c-Si, In-vacancy complex, charge 0, spin 1/2, about C2h symmetry, nucleus: Si with 3 Si at 2.35 to 2.38 Å and 1 In at 2.86 Å, with the most spin, mean of 2 alike | r2SCAN on HSE06 geometries (remark: sensitive to the k-mesh) | spin density integrated over the atom's Voronoi cell: 0.187 electrons